First-principles data

r2SCAN meta-GGA predicts that Ca2Bi2O7 in Imma has a MCIA with cubic LaAlO3(001) (2% mismatch tolerance) of 57 Å² and an in-plane strain ε at the best simple match to a cubic LaAlO3(001) substrate of 1 %.